First-principles data

Q: What does r2SCAN give for the Sn₃CuAu₂(101̄0) surface [P3̄m1] (11.1 Å thick film)?
A: The electronic density of states near the Fermi level (within about 0.2 eV) is 0.441 states/eV per atom.

Task: estimate the revPBE result for B1 zirconium nitride.
Answer: electronic density of states near the Fermi level (within about 0.2 eV) 0.334 states/eV per atom and mean carrier speed at the Fermi energy 10.16 10⁵ m/s

Task: estimate the PBE result for Zr₂HfN₃ [P3̄m1].
Answer: electronic density of states near the Fermi level (within about 0.2 eV) 0.296 states/eV per atom

Task: estimate the PBEsol result for the TaTiSi₄(110) surface [F222] (4.1 Å thick film) (remark: doubtful).
Answer: electronic density of states near the Fermi level (within about 0.2 eV) 0.691 states/eV per atom

Task: estimate the PBE result for the ordered Ga₀.₅Al₀.₅(101̄0) surface [R3̄m] (5.0 Å thick film) (remark: doubtful).
Answer: electronic density of states near the Fermi level (within about 0.2 eV) 0.529 states/eV per atom

Q: What does PBE give for the ordered PtGe₀.₅Si₀.₅(010) surface [Pmc2₁] (18.3 Å thick film)?
A: The electronic density of states near the Fermi level (within about 0.2 eV) is 0.412 states/eV per atom.

Task: estimate the PBEsol result for the CdI2-type rhodium ditelluride(112̄0) surface (9.8 Å thick film).
Answer: electronic density of states near the Fermi level (within about 0.2 eV) 0.612 states/eV per atom

Q: What does PBEsol give for the L10 FeNi(110) surface (8.7 Å thick film)?
A: The electronic density of states near the Fermi level (within about 0.2 eV) is 0.875 states/eV per atom, the spin polarization near the Fermi level is -58.30 % and the max. atomic spin moment ms is 2.903 Bohr magnetons.

Task: estimate the PBEsol result for the InNi₂Ti₂(100) surface [P4₂/mnm] (10.3 Å thick film).
Answer: electronic density of states near the Fermi level (within about 0.2 eV) 1.014 states/eV per atom

Task: estimate the r2SCAN result for ordered Ta₀.₅Nb₀.₅C [P4/mmm].
Answer: electronic density of states near the Fermi level (within about 0.2 eV) 0.312 states/eV per atom and mean carrier speed at the Fermi energy 9.284 10⁵ m/s

Q: What does PBEsol give for CuO [P42/mmc]?
A: The electronic density of states near the Fermi level (within about 0.2 eV) is 0.534 states/eV per atom and the mean carrier speed at the Fermi energy is 3.098 10⁵ m/s.

Q: What does PBEsol give for the (110) surface of VTaC2 [P4/mmm] (4.4 Å film)?
A: The electronic density of states near the Fermi level (within about 0.2 eV) is 0.481 states/eV per atom.

Task: estimate the rev-vdW-DF2 result for the (010) surface of nickel trialuminide (NiAl₃) [C2/m] (5.6 Å thick film).
Answer: electronic density of states near the Fermi level (within about 0.2 eV) 0.576 states/eV per atom

Task: estimate the PBEsol result for the (100) surface of SrCuNiAs2 [I-4m2] (8.3 Å film).
Answer: electronic density of states near the Fermi level (within about 0.2 eV) 0.439 states/eV per atom

Q: What does rVV10 give for rock-salt HfN [Fm-3m]?
A: The electronic density of states near the Fermi level (within about 0.2 eV) is 0.306 states/eV per atom and the mean carrier speed at the Fermi energy is 10.82 10⁵ m/s.

Task: estimate the PBE result for the FeMoP(100) surface [Pnma] (11.8 Å thick film) (remark: doubtful).
Answer: electronic density of states near the Fermi level (within about 0.2 eV) 1.000 states/eV per atom